formula; case; functional; remark; result
a-Al2O3 with an OH site density of 7.2 sites/nm²; "reaction [C2H3O2]* + Ru(tmm)(CO)3 → [C2H3O2]Ru(tmm)(CO)2* + CO (Ru(tmm)(CO)3 = tricarbonyl(trimethylenemethane)ruthenium) at a full inhibitor layer of acetic acid (bound by AcOH + OH* → C2H3O2* + H2O; 5.4 per nm²), less one molecule per cell,, in-plane cell area 1.11 nm²"; r2SCAN+rVV10; "not checked against measurements; an unconfirmed saddle; one patch of a glass that a learned potential made; the reference layer relaxed to a lower form; the slab has a lower form"; "transition-state level, with the zero of energy at the separated reactants 1.36 eV; activation barrier relative to the adsorbed state 1.92 eV"
bare Ru(0001); "reaction [C6H6N]* + Ru(cymene)(chd) → [C6H6N]Ru(cymene)* + chd (Ru(cymene)(chd) = (1,3-cyclohexadiene)(p-cymene)ruthenium) at a full inhibitor layer of aniline (bound by aniline → C6H6N* + ½ H2; 1.9 per nm²), 1.57 nm² cell"; r2SCAN+rVV10; "not checked against measurements; from a constrained structure, not a true saddle"; "transition-state level, with the zero of energy at the separated reactants 1.17 eV; activation barrier relative to the adsorbed state 2.37 eV"
clean (110) facet of W; "reaction HfCl4 → HfCl3* + Cl* at a full inhibitor layer of diethyl disulfide (bound by Et2S2 → 2 C2H5S*; 2.7 per nm²), in-plane cell area 1.48 nm²"; r2SCAN+rVV10; "not checked against measurements; from a constrained structure, not a true saddle; the inhibitors move aside, over an unknown barrier; the top may be a constrained point on the way into the layer"; "transition-state level, with the zero of energy at the separated reactants -0.13 eV; transition-state destabilization by the inhibitor (positive if raised), inhibited minus uninhibited surface at their respective best sites 2.89 eV"
porous organosilicate glass (SiCOH) with a CH3:Si ratio of 2:3 (Si27C18O45H54 model); reaction Si-O + HCl → Si-Cl + H-O of one molecule with one Si-O bond, one bond selected for low ETS, r = 1.64 Å, θ(Si–O–Si) = 133°, nearest neighbors of attacked Si: 3 O and 1 C, of leaving O: 2 Si; rev-vdW-DF2 on r2SCAN+rVV10 geometries; "barely checked against measurements; the glass is a bond-switching model; probably about 0.2 eV too low, to judge by coupled cluster on molecules; a higher saddle may lie on the way"; "reaction barrier measured from the free molecule and the empty glass 0.85 eV; activation energy Ea from the lowest-energy pre-reaction state at the bond 1.25 eV"
a-SiO2 with an OH site density of 4.1 sites/nm²; "reaction O-[C8H11O2Si]* + HfCp(NMe2)3 → O-Hf(C5H5)(NMe2)2* + [C8H11O2Si]NMe2 (HfCp(NMe2)3 = (cyclopentadienyl)tris(dimethylamido)hafnium) at a full inhibitor layer of trimethoxy(phenyl)silane (bound by SiPh(OMe)3 + H* → SiC8H11O2* + CH4O; 2.1 per nm²), in-plane cell area 1.45 nm²"; optB88-vdW//r2SCAN+rVV10; "not checked against measurements; one patch of a glass that a learned potential made; the slab has a lower form"; "transition-state level, with the zero of energy at the separated reactants 1.44 eV; activation barrier relative to the adsorbed state 2.44 eV; ΔE, separated reactants → adsorbed products 0.56 eV; net reaction energy with reactants and products at infinite separation -0.16 eV"
a-HfO2 with an OH site density of 6.7 sites/nm²; "reaction Hf(NEtMe)4 → HfC12H32N4(H)* (in which the surface's O-H bond parts, with what it took from the surface in brackets; Hf(NEtMe)4 = tetrakis(ethylmethylamido)hafnium) at a full inhibitor layer of trimethoxy(propyl)silane (bound by Si(nPr)(OMe)3 + H* → SiC5H13O2* + CH4O; 2.5 per nm²), in-plane cell area 1.19 nm²"; ωB97M-V//r2SCAN+rVV10; "not checked against measurements; an unconfirmed saddle; one patch of a glass that a learned potential made"; "transition-state level, with the zero of energy at the separated reactants 1.07 eV; activation barrier relative to the adsorbed state 1.91 eV; transition-state destabilization by the inhibitor (positive if raised), inhibited minus uninhibited surface at their respective best sites 2.72 eV"
a-Si3N4 with 4.3 NH2/nm² and 4.3 NH/nm²; "reaction [C11H19O2]* + Ru(tmm)(CO)3 → [C11H19O2]Ru(tmm)(CO)2* + CO (Ru(tmm)(CO)3 = tricarbonyl(trimethylenemethane)ruthenium) at a full inhibitor layer of 2,2,6,6-tetramethyl-3,5-heptanedione (enol) (bound by Hthd + NH2* → C11H19O2* + NH3; 1.7 per nm²), in-plane cell area 1.16 nm²"; ωB97M-V//r2SCAN+rVV10; "not checked against measurements; an unconfirmed saddle; its edge-sharing tetrahedra may be unusually reactive; one patch of a glass that a learned potential made; the slab has a lower form"; "transition-state level, with the zero of energy at the separated reactants 1.82 eV; activation barrier relative to the adsorbed state 2.41 eV"
Cu2O(100) with 5.6 bridging OH/nm² (model of native copper oxide); "reaction [C2H5O]* + MoCl5 → Cl* + [C2H5O]MoCl4 at a full inhibitor layer of ethanol (bound by EtOH + OH* → C2H5O* + H2O; 5.6 per nm²), in-plane cell area 1.43 nm²"; HSE06-D3(BJ)//r2SCAN+rVV10; "not checked against measurements; from a constrained structure, not a true saddle; its electronic state is in doubt"; transition-state level, with the zero of energy at the separated reactants -0.20 eV
a-SiOₓ (x = 1.5, Si44O66 model); reaction Si-O + HF → Si-F + H-O of one molecule with one Si-O bond, single bond of length 1.65 Å chosen for a low saddle-point energy, nearest neighbours 3 O and 1 Si for the attacked Si and 2 Si for the leaving O, angle at the latter 136°; r2SCAN on r2SCAN+rVV10 geometries; "barely checked against measurements; the glass is a bond-switching model; probably about 0.2 eV too low, to judge by coupled cluster on molecules; the highest of 2 saddles"; "reaction barrier measured from the free molecule and the empty glass 0.47 eV; activation energy Ea from the lowest-energy pre-reaction state at the bond 0.76 eV"
borophosphosilicate glass with three B and two P to 14 Si (modelled as Si28B6P4O75); reaction B-O + H2O → B-OH + H-O of one molecule with one B-O bond, lowest found in a search over such bonds; rev-vdW-DF2 on r2SCAN+rVV10 geometries; "barely checked against measurements; the glass is a bond-switching model; probably about 0.2 eV too low, to judge by coupled cluster on molecules"; reaction barrier measured from the free molecule and the empty glass 0.32 eV
hydroxylated monoclinic ZrO2 (-111) surface with a bridging OH density of 4.5 nm⁻²; "reaction [C2H3O2]* + MoCl5 → Cl* + [C2H3O2]MoCl4* at a full inhibitor layer of acetic acid (bound by AcOH + OH* → C2H3O2* + H2O; 4.5 per nm²), in-plane cell area 1.33 nm²"; HSE06-D3(BJ)//r2SCAN+rVV10; "not checked against measurements; an unconfirmed saddle; other bonds change too"; "transition-state level, with the zero of energy at the separated reactants -0.21 eV; activation barrier relative to the adsorbed state 0.67 eV"
amorphous Si42C10O64 cell representing H-free SiOC with 9 at.% C; reaction Si-C + NH3 → Si-NH2 + H-C of one molecule with one Si-C bond, cleavage of one 1.94 Å bond chosen for a low-lying transition state, between an attacked Si bonded to 3 O and 1 C and a leaving C bonded to 4 Si at 106°, 110° and 114° to the cleaved bond; r2SCAN+rVV10; "barely checked against measurements; the glass is a bond-switching model; probably about 0.2 eV too low, to judge by coupled cluster on molecules"; "reaction barrier measured from the free molecule and the empty glass 0.21 eV; activation energy Ea from the lowest-energy pre-reaction state at the bond 0.97 eV"
amorphous TiO2 with 4.1 OH per nm²; "reaction O-[C6H11]* + Ru(EtCp)2 → O-Ru(EtCp)* + [C6H11]EtCp (Ru(EtCp)2 = bis(ethylcyclopentadienyl)ruthenium) at a full inhibitor layer of 3-hexyne (bound by hexyne + H* → C6H11*; 2.7 per nm²), 1.46 nm² cell"; r2SCAN+rVV10; "not checked against measurements; a higher saddle may lie on the way; an unconfirmed saddle; one patch of a glass that a learned potential made"; "transition-state level, with the zero of energy at the separated reactants 2.43 eV; activation barrier relative to the adsorbed state 3.11 eV"
amorphous WO3 slab with a surface OH density of 4.1 per nm², modeling the native oxide on tungsten; "reaction O-H* + Ru(tmm)(CO)3 → O-Ru(CO)3(tmm·H)* (Ru(tmm)(CO)3 = tricarbonyl(trimethylenemethane)ruthenium) at a full inhibitor layer of butylphosphonic acid (bound by BuPO3H2 + OH* → PC4H10O3* + H2O; 1.4 per nm²), in-plane cell area 1.46 nm²"; optB88-vdW//r2SCAN+rVV10; "not checked against measurements; one patch of a glass that a learned potential made"; "transition-state level, with the zero of energy at the separated reactants -0.19 eV; activation barrier relative to the adsorbed state 0.77 eV; transition-state destabilization by the inhibitor (positive if raised), inhibited minus uninhibited surface at their respective best sites -0.31 eV; ΔE, separated reactants → adsorbed products -1.15 eV"
amorphous Si30B8O72 (borosilicate glass, 4 B : 15 Si); reaction Si-O + H2O → Si-OH + H-O of one molecule with one Si-O bond, a single typical 1.63 Å bond between the attacked Si (bound to 4 O) and the leaving O (bound to 2 Si, bond angle 124°); r2SCAN on r2SCAN+rVV10 geometries; "barely checked against measurements; the glass is a bond-switching model; probably about 0.2 eV too low, to judge by coupled cluster on molecules; a higher saddle may lie on the way"; "reaction barrier measured from the free molecule and the empty glass 1.41 eV; activation energy Ea from the lowest-energy pre-reaction state at the bond 1.85 eV"
vitreous MgSiO3; reaction Si-O + NH3 → Si-NH2 + H-O of one molecule with one Si-O bond, typical-bond average, N = 3; r2SCAN+rVV10; "barely checked against measurements; a learned potential made the glass; probably about 0.2 eV too low, to judge by coupled cluster on molecules; the search is unsure in glasses with a metal; at some sites the attacked bond doesn't fully break"; reaction barrier measured from the free molecule and the empty glass 2.57 eV
PSG with a 1:8 P:Si atomic ratio (modeled as Si32P4O74); reaction P-O + H2 → P-H + H-O of one molecule with one P-O bond, one typical site, d(P–O) = 1.55 Å, ∠P–O–Si = 145°, attacked P coordination 4 O, leaving O coordination 1 P + 1 Si; PBE0-D3(BJ) on r2SCAN+rVV10 geometries; "barely checked against measurements; the glass is a bond-switching model; probably about 0.2 eV too low, to judge by coupled cluster on molecules; the highest of 2 saddles; the H passes by way of another atom; a higher saddle may lie on the way"; "reaction barrier measured from the free molecule and the empty glass 2.23 eV; activation energy Ea from the lowest-energy pre-reaction state at the bond 2.07 eV"
clean TiN(100) surface; "reaction Ru(EtCp)2 → C14H17Ru* + H* (by C-H scission, on the surface's metal atoms; Ru(EtCp)2 = bis(ethylcyclopentadienyl)ruthenium) at a full inhibitor layer of hexamethyldisilazane (bound by SiMe3(NHSiMe3) → Si2C6H18N* + ½ H2; 1.7 per nm²), in-plane cell area 1.78 nm²"; r2SCAN+rVV10; "not checked against measurements; its electronic state is in doubt"; "transition-state level, with the zero of energy at the separated reactants 1.35 eV; activation barrier relative to the adsorbed state 2.40 eV; transition-state destabilization by the inhibitor (positive if raised), inhibited minus uninhibited surface at their respective best sites 1.02 eV; ΔE, separated reactants → adsorbed products 0.58 eV"
a-Ta2O5 with an OH site density of 4.7 sites/nm²; "reaction O-H* + MoO2Cl2 → O-MoO2Cl* + HCl at a full inhibitor layer of butanethiol (bound by BuSH + OH* → C4H9S* + H2O; 3.1 per nm²), less one molecule per cell,, in-plane cell area 1.27 nm²"; HSE06-D3(BJ)//r2SCAN+rVV10; "not checked against measurements; an unconfirmed saddle; one patch of a glass that a learned potential made; the slab has a lower form"; "transition-state level, with the zero of energy at the separated reactants -0.51 eV; activation barrier relative to the adsorbed state 0.61 eV; transition-state destabilization by the inhibitor (positive if raised), inhibited minus uninhibited surface at their respective best sites 0.86 eV"
amorphous MoO3 with 4.1 OH per nm² (a model of molybdenum's native oxide); "reaction [C4H9O3P]H* + HfCl4 → [C4H9O3P]HfCl3* + HCl at a full inhibitor layer of butylphosphonic acid (bound by BuPO3H2 + OH* → PC4H10O3* + H2O; 3.4 per nm²), 1.46 nm² cell"; HSE06-D3(BJ)//r2SCAN+rVV10; "not checked against measurements; from a constrained structure, not a true saddle; one patch of a glass that a learned potential made"; transition-state level, with the zero of energy at the separated reactants -0.99 eV
amorphous Hf2Si2O5N2; reaction Hf-O + H2O → Hf-OH + H-O of one molecule with one Hf-O bond, at one 1.96 Å bond picked for a low product, with the attacked Hf bonded to 6 O, and the leaving O to 2 Hf at an angle of 147° to the bond; r2SCAN on r2SCAN+rVV10 geometries; "barely checked against measurements; a learned potential made the glass; other bonds change too; probably about 0.2 eV too low, to judge by coupled cluster on molecules; the search is unsure in glasses with a metal; the attacked bond doesn't fully break"; "reaction barrier measured from the free molecule and the empty glass -0.47 eV; activation energy Ea from the lowest-energy pre-reaction state at the bond 1.08 eV"
clean (111) facet of Cu; "reaction MoO2Cl2 → MoO2Cl* + Cl* at a full inhibitor layer of 3-hexyne (bound by hexyne → C6H9* + ½ H2; 2.7 per nm²), less one molecule per cell,, in-plane cell area 1.48 nm²"; rev-vdW-DF2//r2SCAN+rVV10; "not checked against measurements; from a constrained structure, not a true saddle; the inhibitors move aside, over an unknown barrier"; "transition-state level, with the zero of energy at the separated reactants -1.34 eV; transition-state destabilization by the inhibitor (positive if raised), inhibited minus uninhibited surface at their respective best sites -0.59 eV"
clean (110) facet of Mo; "reaction ZnEt2 → C4H9Zn* + H* (by C-H scission; ZnEt2 = diethylzinc) at a full inhibitor layer of (dimethylamino)trimethylsilane (bound by SiMe3(NMe2) → SiC5H14N* + ½ H2; 2.0 per nm²), in-plane cell area 1.54 nm²"; rev-vdW-DF2//r2SCAN+rVV10; "not checked against measurements; an unconfirmed saddle; the inhibitors move aside, over an unknown barrier"; "transition-state level, with the zero of energy at the separated reactants -0.35 eV; activation barrier relative to the adsorbed state 0.57 eV; transition-state destabilization by the inhibitor (positive if raised), inhibited minus uninhibited surface at their respective best sites 1.07 eV"